Calculated properties

Compound; Space group; System; Theory; Remark; d_min(Er–Te), q = 0 [Å]; off-center displacement of Er (charge state 0) [Å]
alpha-As2Te3; C2/m; Er on As's site, on the 4i site with 6 Te neighbours at a mean 2.87 Å; DFT-HSE06; this charge state isn't settled; 2.99; 0.15